r²SCAN run on trigonal intermetallic Nb₃Fe₈Ir (P3m1) finished: electronic density of states N(E_F) with SO coupling = 1.04 per eV per atom, E_coh with spin-orbit coupling = 5.26 eV atom⁻¹